Formula; Space group; Case; Theory; Result
V3MoO6; Ia-3; -; r2SCAN+U; "density ρ 5.26 g/cm^3; energy relative to the most stable decomposition products -1 meV/atom"
B₂CO; Pmn2₁; -; r2SCAN meta-GGA; "density ρ 2.86 g/cm^3; energy relative to the most stable decomposition products 120 meV/atom; cohesive energy per atom 6.71 eV atom⁻¹"
Sr₄TaV₃O₁₂; Im3̄m; -; r2SCAN meta-GGA; "density ρ 6.11 g/cm^3; energy relative to the most stable decomposition products 7 meV/atom; cohesive energy per atom 6.28 eV atom⁻¹"
Ba₂C₃; C2/m; -; r2SCAN meta-GGA; "density ρ 4.96 g/cm^3; energy relative to the most stable decomposition products 37 meV/atom; cohesive energy per atom 5.48 eV atom⁻¹"
YScZrO₅; P1̄; -; r2SCAN meta-GGA; "density ρ 5.02 g/cm^3; energy relative to the most stable decomposition products 24 meV/atom; cohesive energy per atom 7.32 eV atom⁻¹"
ScZrPS₆; C2/c; -; r2SCAN+rVV10; "density ρ 2.74 g/cm^3; energy relative to the most stable decomposition products 64 meV/atom; cohesive energy per atom 4.85 eV atom⁻¹"
MnGeTeO₆; P321; -; r2SCAN+U+rVV10; "density ρ 5.97 g/cm^3; energy relative to the most stable decomposition products 22 meV/atom"
Rb₂K₄CdP₂Te; R3̄m; -; r2SCAN meta-GGA; "density ρ 2.58 g/cm^3; energy relative to the most stable decomposition products 14 meV/atom; cohesive energy per atom 2.19 eV atom⁻¹"
PtSnO; P21; -; r2SCAN+rVV10; "density ρ 12.12 g/cm^3; energy relative to the most stable decomposition products 90 meV/atom; cohesive energy per atom 5.27 eV atom⁻¹; electronic density of states at the Fermi level N(EF) 0.15 per eV per atom"
VMn2Pd3; Amm2; -; r2SCAN meta-GGA; "density ρ 9.00 g/cm^3; energy relative to the most stable decomposition products 119 meV/atom; cohesive energy per atom 4.24 eV atom⁻¹; electronic density of states at the Fermi level N(EF) 0.53 per eV per atom"
K₄Pt₅I₆Cl₁₂; P1̄; -; r2SCAN meta-GGA; "density ρ 4.46 g/cm^3; cohesive energy per atom 3.03 eV atom⁻¹"
FeTe₄; Cmcm; -; r2SCAN+rVV10; "density ρ 7.10 g/cm^3; energy relative to the most stable decomposition products 185 meV/atom; cohesive energy per atom 2.86 eV atom⁻¹; electronic density of states at the Fermi level N(EF) 0.57 per eV per atom"
Hf₂TaC; C2/m; no spin; r2SCAN meta-GGA; "density ρ 13.55 g/cm^3; cohesive energy per atom 7.60 eV atom⁻¹; electronic density of states at the Fermi level N(EF) 0.753 per eV per atom"
Rb7Li5Cd3Mn2Fe2Se14; F222; -; r2SCAN+rVV10; "density ρ 4.44 g/cm^3; energy relative to the most stable decomposition products 23 meV/atom; cohesive energy per atom 3.35 eV atom⁻¹"
Th₄C₅; I4̄2d; -; r2SCAN meta-GGA; "density ρ 10.79 g/cm^3; energy relative to the most stable decomposition products 109 meV/atom; cohesive energy per atom 7.16 eV atom⁻¹; electronic density of states at the Fermi level N(EF) 0.44 per eV per atom"
Li2ZnBe2O4; Cm; -; r2SCAN meta-GGA; "density ρ 2.84 g/cm^3; cohesive energy per atom 4.84 eV atom⁻¹"
MgZr₂CN₂; R3m; -; r2SCAN meta-GGA; "density ρ 5.29 g/cm^3; energy relative to the most stable decomposition products 107 meV/atom; cohesive energy per atom 6.35 eV atom⁻¹"
Ni₆CrO₈; Fm3̄m; -; r2SCAN+U; "density ρ 6.10 g/cm^3; energy relative to the most stable decomposition products 44 meV/atom"
AuSbO; Imma; -; r2SCAN+rVV10; "density ρ 8.65 g/cm^3; energy relative to the most stable decomposition products 297 meV/atom; cohesive energy per atom 3.67 eV atom⁻¹; electronic density of states at the Fermi level N(EF) 0.17 per eV per atom"
Be₄SnS₄; Cm; -; r2SCAN+rVV10; "density ρ 3.30 g/cm^3; energy relative to the most stable decomposition products 34 meV/atom; cohesive energy per atom 4.55 eV atom⁻¹; electronic density of states at the Fermi level N(EF) 0.05 per eV per atom"
Fe₅V₄O₁₅; C2/c; -; r2SCAN+U; "density ρ 4.09 g/cm^3; energy relative to the most stable decomposition products 52 meV/atom"
NbBeB; P-6m2; -; r2SCAN meta-GGA; "density ρ 6.20 g/cm^3; energy relative to the most stable decomposition products -71 meV/atom; cohesive energy per atom 6.19 eV atom⁻¹; electronic density of states at the Fermi level N(EF) 0.08 per eV per atom"
Ga₃Se₄; C2/m; -; r2SCAN+rVV10; "density ρ 4.78 g/cm^3; energy relative to the most stable decomposition products 22 meV/atom; cohesive energy per atom 3.51 eV atom⁻¹"
IrO(NO₃)₂; C2/c; -; r2SCAN+rVV10; "density ρ 4.84 g/cm^3; energy relative to the most stable decomposition products 62 meV/atom; cohesive energy per atom 4.09 eV atom⁻¹; electronic density of states at the Fermi level N(EF) 0.09 per eV per atom"